Formula; Space group; Theory; Result
Li2MgRuO4; P2/m; OFR2; highest spin moment of any atom 1.431 μB
GeSiC; P-3m1; r2SCAN; electronic DOS in a window of about ±0.4 eV centered on the Fermi energy 0.088 states/eV per atom